Computed values

compound  symmetry  theory  D$_{calc}$ [g/cm^3]  average distance from each atom to its closest neighbor [Å]  lattice parameter along the a axis [Å]  lattice parameter b [Å]  unit-cell parameter c [Å]  avg. NN distance at the Sr site (6 neighbors) [Å]
orthorhombic Cs$_{4}$Sr$_{2}$Cl$_{4}$IBr$_{3}$  Amm2  r2SCAN meta-GGA  3.400  3.136  7.987  7.988  18.61  2.911